DFT results

## Ag2SiS3 (Cc), under 2 GPa pressure
PBEsol results
lowest optical phonon at the zone centre (negative if imaginary): 22.56 cm⁻¹
mean electronic relative permittivity: 7.676
long-wavelength refractive index (mean over directions): 2.771

## MgSc2InN (P4/mmm)
HSE06 results
lowest optical phonon at the zone centre (negative if imaginary): 152.8 cm⁻¹

## SrCaAg2Cu2Si4 (C222)
PBEsol results
lowest optical phonon at the zone centre (negative if imaginary): 76.98 cm⁻¹

## YAu2Al (Fm-3m), on the lattice of YAu2In
PBEsol results
lowest optical phonon at the zone centre (negative if imaginary): 53.30 cm⁻¹